- O-deficient site (V_O) with added H close to the a-HfO2/a-In2O3 interface, distance from interface 1 into the amorphous HfO2: 0.0 Å: r2SCAN meta-GGA (remark: one site in one model; the defect moves or rebonds away from this site; a lower structure may be missing; the passivant doesn't stay bonded at the defect; its depth differs with its charge; not checked against measurements) binding energy (positive if bound) relative to interstitial H 5.4 Å into the amorphous HfO2 (Fermi level at the VBM of amorphous In2O3) 0.25 eV, binding energy (positive if bound) relative to interstitial H 5.4 Å into the amorphous HfO2 (Fermi level at mid-gap of amorphous In2O3) 0.25 eV, binding energy (positive if bound) relative to interstitial H 5.4 Å into the amorphous HfO2 (Fermi level at the CBM of amorphous In2O3) 0.25 eV